Sn(NMe2)4 adsorbed on a free monolayer of MoS2, with one top S in 16 missing (coverage 0.72 per nm², intact) was studied in HSE06-D3//r2SCAN+rVV10 (remark: not checked against measurements), where its E_ads (negative for stable adsorption) equals -1.12 eV.
RhCl(CO) adsorbed on RhAl(110) exposing both Al and Rh atoms was studied in r2SCAN+rVV10//rev-vdW-DF2 (remark: the same calculation in rev-vdW-DF2 missed its lab check), where its formation energy with Rh(s), CH4(g), H2O(g), HCl(g) and H2(g) as reference species equals 0.22 eV.
the reaction Mo((CH3)3CN)2* → Mo((CH3)3CN)* + (CH3)3CN* on Si-terminated tetragonal MoSi2(112) was studied in harmonic transition-state theory on optB88-vdW//rev-vdW-DF2 (remark: the same calculation in rev-vdW-DF2 missed its lab check on barriers; the saddle has no imaginary mode on a rigid slab; a much lower path may exist), where its log10 of the rate constant of the forward reaction in s⁻¹ at 200 °C equals -0.7, its log10 of the rate constant of the forward reaction in s⁻¹ at 300 °C equals 1.5, its log10 of the rate constant of the forward reaction in s⁻¹ at 400 °C equals 3.1 and its log10 k_b (s⁻¹ per site, unit coverages) at 300 °C equals -0.1.
Within RPBE, NH adsorbed at the bare (100) facet of TiN (coverage 0.86 per nm², intact) (remark: the same calculation in r2SCAN+rVV10 missed its lab check; a bond of the surface opens) is found to have an E_ads (negative for stable adsorption) of -3.61 eV.
Palladium in an interstitial position (Pd(i)) in α-silicon nitride (space group P31c) was studied in r2SCAN with HSE06 band edges (remark: a lower state may be missing; less sure for a partly filled d or f shell; a charge may not be stable; an unsure finite-size correction; the carriers may be the host's own; the host's gap may be too narrow), where its (2-/4-) level relative to the valence band maximum equals 6.04 eV and its (2-/4-) level's depth below the conduction band minimum equals 0.09 eV.
Within r2SCAN ΔSCF on r2SCAN+rVV10 geometries, a surface Si atom (bonded to 3 O, and to O of the adsorbate; 1.8 Å below the adsorbate-free surface's top heavy atom) beside the adsorbed product of the step OH* + CF3COOH → O2CCF3* + H2O on OH-terminated amorphous SiO2 (4.1 OH nm⁻²) (coverage 0.69 per nm²) (remark: its lab check passed, but had no case like this; one small patch, and a learned potential made the glass; the surface is metastable, as it has a lower form; the product may have lower forms) is found to have a Si 2p3/2 BE (vs. E_vac of the adsorbate-free surface, one-point calibration to experiment) of 109.32 eV, a Si 2p3/2 BE shift from the substrate signal of 0.46 eV, a Si 2p3/2 core-level shift excluding final-state screening, relative to the same line of the substrate of 0.38 eV and a ΔBE_final(Si 2p3/2) vs. substrate peak of 0.08 eV.
Within r2SCAN on r2SCAN+rVV10 geometries, F dopant on the O site at the 180° (010) domain wall in orthorhombic Pca2_1 HfO2 (with the tetragonal pattern kept and the polar layers in register, charge +1, defect at (0.25, 0.75, 0.25) of the non-polar parent's cell, 3-fold O site, one defect per 53 Å² of wall) (remark: not checked against measurements; uncorrected for its images' field, which can attract the wall) is found to have a defect binding energy at the domain wall, where positive values favour binding of -0.002 eV and a magnitude of ΔE between the domains on either side of the wall of 0.008 eV.
single Au atom on free-standing graphene with a six-atom vacancy (one ring removed) whose 6 edge atoms are substituted by N (where it lands) was studied in r2SCAN+rVV10 (remark: this method missed its lab check), where its atom–sheet distance, measured from the sheet's mid-plane equals 0.00 Å.